α-cristobalite SiO2(101) at a hydroxyl coverage of 4.9 nm⁻² (one OH per silanol Si), reaction Al-O-H* + SiH(NMe2)3 → Al-O-SiH(NMe2)2* + HNMe2 (next cycle's ligand exchange; following O-H* + AlMe3 → O-AlMe2* + CH4 and then O-AlMe2* + H2O → O-AlMe(OH)* + CH4 and then O-AlMe(OH)* + H2O → O-Al(OH)2* + CH4; the grafted Al is bonded to one O and one OH of the surface), simulation box cross-sectional area: 1.63 nm2
functional: HSE06-D3(BJ)//r2SCAN+rVV10
remark: not checked against measurements; the starting surface has a lower form
reactant E_ad (negative for exothermic adsorption): -1.12 eV
reaction energy from separated reactants to separated products: -0.95 eV
ΔE from infinitely separated reactants to infinitely separated products for the best of the sites tested: -1.48 eV
energy of the adsorbed products relative to the separated reactants, prior to desorption: -1.36 eV
desorption energy of the gas-phase product: 0.41 eV